Computed values

## F2 Na1 O4 S1 V1 [P21/m]
r2SCAN+U results
ΔHf: -2.31 eV/atom

## Hf1 N4 Ti2 [C2/m]
r²SCAN results
ΔHf: -1.72 eV/atom

## Ca2LuY2Co5C5 [P-4m2]
r²SCAN results
ΔHf: -0.20 eV/atom

## H6 La1 Y3 [R-3m]
r2SCANh results
ΔHf: -0.70 eV/atom

## Li7 S2 Sb1 [Imm2]
r2SCAN+rVV10 results
ΔHf: -1.10 eV/atom

## N6 Nb1 Si2 Ta1 [P21/c]
r²SCAN results
ΔHf: -1.12 eV/atom

## Ba1 Bi2 Fe3 Mn1 O10 Rb1 [Pmm2]
r²SCAN results
ΔHf: -1.77 eV/atom

## Au3IrOF4 [P-1]
r²SCAN results
ΔHf: -0.94 eV/atom

## Ag3 Nb1 S5 Zr1 [P3], spin polarization neglected
r2SCAN+rVV10 results
ΔHf: -0.90 eV/atom

## Au3 C3 La1 [P-3m1]
r²SCAN results
ΔHf: -0.37 eV/atom

## As1 Ca1 Ir1 [P213]
r2SCAN+rVV10 results
ΔHf: -0.82 eV/atom

## SrFe2O3(O2) [Amm2]
r2SCAN+U results
ΔHf: -1.78 eV/atom

## Al1 Cr4 [R-3m]
r²SCAN results
ΔHf: -0.11 eV/atom

## Ca3 In2 O6 [Cmcm], spin polarization neglected
r²SCAN results
ΔHf: -2.57 eV/atom

## O12 Sn5 Sr4 W2 [R-3], spin polarization neglected
r²SCAN results
ΔHf: -2.16 eV/atom

## Hf1 La1 Mn1 O5 [P4/nmm]
r2SCAN+U results
ΔHf: -3.15 eV/atom